According to ωB97X-D3(BJ), gaseous WCl5(thf)⁻ (triplet, anion of: pentachloro(tetrahydrofuran)tungsten) has a length of the shortest bond between central W and ligand Cl of 2.292 Å, a center-to-ligand d_max(W–Cl) of 2.399 Å, a W–O distance of 2.169 Å, a minimum bond angle θ(Cl–W–Cl) of 89 deg, a largest chlorine–tungsten–chlorine bond angle of 174 deg and a smallest ∠(Cl–W–O) of 83 deg.